crystal; space group; functional; ε″ (interband, 3 eV); ε″ (interband, 5 eV)
TaV2Ga2; C2/m; DFT-r2SCAN; 20; 11